Simulation summary

Task: estimate the HSE06 hybrid DFT result for YAlO3 in Pnma.
Answer: ΔHf -3.47 eV atom⁻¹
As measured, it has a formation enthalpy of -1813.4 kJ/mol, or -3.7589 eV/atom (perovskite, 298 K).

Q: What does derived from HSE06, and from the study of doping limits (r²SCAN, against HSE06's band edges) give for 2H delafossite AlCuO2?
A: The separation of the n-type and p-type Fermi-level pinning energies is 3.72 eV.

Task: estimate the r²SCAN+rVV10 result for the (101) InRb2Ge4As7 surface in Pmn21.
Answer: surface energy per unit area 0.33 J m⁻²

Q: What does r²SCAN+rVV10 give for the (103) surface of PbHfS3 in Pnma (remark: perhaps lowered by a distortion)?
A: The surface energy per unit area is 0.40 J m⁻².

Q: What does r2SCAN meta-GGA give for Ca7MgZr12O32 in Cm?
A: The ΔHf is -3.53 eV atom⁻¹.

Q: What does HSE06 hybrid DFT give for InS in I4/mmm?
A: The calculated energy band gap is 0.63 eV.
Measurements on InS (β, orthorhombic, Pnnm) find a band gap of 2.07 eV (indirect).

Task: estimate the r²SCANh result for Li16Tl15Zn16NiS32 in P1.
Answer: calculated energy band gap 2.13 eV

Q: What does r²SCAN+rVV10 give for the (100) surface of CdZn2O3 in Cmc21?
A: The surface energy per unit area is 1.25 J m⁻².